{"formula": "Au4BaSb4", "sg": "P42/n", "xc": "r²SCAN+rVV10", "maximum ρλ over the transport axes [×10⁻¹⁶ Ω m²]": 71.0}
{"formula": "Co2Sc3Ge3", "sg": "Cmcm", "xc": "r2SCAN", "maximum ρλ over the transport axes [×10⁻¹⁶ Ω m²]": 108}
{"formula": "ordered In0.5Ga0.5Sn2", "sg": "Immm", "xc": "r2SCAN", "maximum ρλ over the transport axes [×10⁻¹⁶ Ω m²]": 9.63}
{"formula": "Ir3Fe", "sg": "Imm2", "xc": "r2SCAN", "maximum ρλ over the transport axes [×10⁻¹⁶ Ω m²]": 17.2}
{"formula": "VTe2", "sg": "C2/m", "xc": "r²SCAN+rVV10", "maximum ρλ over the transport axes [×10⁻¹⁶ Ω m²]": 52.4, "degree of transport spin polarisation [%]": -34}
{"formula": "La2Zn4Ga3Sn", "sg": "P-4m2", "xc": "r2SCAN", "maximum ρλ over the transport axes [×10⁻¹⁶ Ω m²]": 34.2}
{"formula": "GaCo2La2C", "sg": "Immm", "xc": "r2SCAN", "maximum ρλ over the transport axes [×10⁻¹⁶ Ω m²]": 31.7}
{"formula": "Ni3Sb2Se2", "sg": "C2/m", "xc": "r2SCAN", "maximum ρλ over the transport axes [×10⁻¹⁶ Ω m²]": 20.7}